Computed values

Within r2SCAN, cubic LiCa$_{26}$O$_{27}$ (space group Fm$\bar{3}$m, #225) is found to have a formation enthalpy of -3.13 eV atom⁻¹.
Within r2SCAN, orthorhombic YMg$_3$Ru (space group Pnma, #62) is found to have a formation enthalpy of -0.12 eV atom⁻¹.
Within r2SCAN+rVV10, monoclinic FeSbTe (space group P2$_1$/c, #14) is found to have a formation enthalpy of 0.00 eV atom⁻¹.
triclinic Ga$_7$Al$_8$BAs$_8$P$_8$ (space group P1, #1) was studied in r2SCANh, where its formation enthalpy equals -0.54 eV atom⁻¹.
orthorhombic LaV$_3$O$_9$ (space group C222$_1$, #20) was studied in HSEsol, where its formation enthalpy equals -2.74 eV atom⁻¹.
Within r2SCAN, trigonal HfZrN (space group P$\bar{3}$m1, #164) is found to have a formation enthalpy of -1.35 eV atom⁻¹.
Pd6AgHg5 (space group P2/m) was studied in r2SCAN+rVV10, where its formation enthalpy equals -0.25 eV atom⁻¹.
Within r2SCAN, tetragonal La$_4$Ni$_2$Ru (space group I$\bar{4}$2d, #122) is found to have a formation enthalpy of -0.24 eV atom⁻¹.
hexagonal InHf$_3$N$_2$ (space group P6$_3$/mmc, #194) was studied in r2SCAN, where its formation enthalpy equals -1.37 eV atom⁻¹.
monoclinic Mn$_7$F$_{16}$ (space group C2/m, #12) was studied in r2SCAN+U, where its formation enthalpy equals -2.88 eV atom⁻¹.
Within r2SCAN+rVV10, monoclinic Ag$_3$PTe$_4$ (space group P2$_1$, #4) (spin polarisation off) is found to have a formation enthalpy of 0.03 eV atom⁻¹.
orthorhombic W$_3$B (space group Cmcm, #63) was studied in r2SCAN, where its formation enthalpy equals -0.12 eV atom⁻¹.
tetragonal Ti$_3$ReRh$_2$ (space group P4/mmm, #123) was studied in r2SCAN, where its formation enthalpy equals -0.76 eV atom⁻¹.
Within HSE06, cubic Sr$_6$NbO$_8$ (space group Fm$\bar{3}$m, #225) is found to have a formation enthalpy of -2.77 eV atom⁻¹.
Within r2SCANh, triclinic Bi$_{15}$ScZr$_8$O$_{40}$ (space group P1, #1) is found to have a formation enthalpy of -2.23 eV atom⁻¹.
Within HSE06, TbCuAsO (space group P4/nmm) is found to have a formation enthalpy of -1.80 eV atom⁻¹.
orthorhombic Y$_4$CN (space group Imma, #74) was studied in r2SCAN, where its formation enthalpy equals -0.82 eV atom⁻¹.
Within r2SCAN, tetragonal In$_2$SbSe (space group I4$_1$/amd, #141) is found to have a formation enthalpy of -0.36 eV atom⁻¹.
tetragonal FeRh$_3$ (space group I4/mmm, #139) was studied in r2SCAN, where its formation enthalpy equals -0.08 eV atom⁻¹.
Within r2SCAN+rVV10, rhombohedral K$_2$TiTeO$_6$ (space group R3, #146) is found to have a formation enthalpy of -2.17 eV atom⁻¹.
CaCd2ZnTe4 (space group I-4) was studied in r2SCAN+rVV10, where its formation enthalpy equals -0.75 eV atom⁻¹.
double perovskite lanthanum magnesium titanate was studied in r2SCAN, where its formation enthalpy equals -3.57 eV atom⁻¹.
hexagonal BaMg$_6$Zn$_4$ (space group P$\bar{6}$m2, #187) was studied in r2SCAN, where its formation enthalpy equals -0.15 eV atom⁻¹.
Ta3GaC2 (space group P63/mmc) was studied in r2SCAN, where its formation enthalpy equals -0.63 eV atom⁻¹.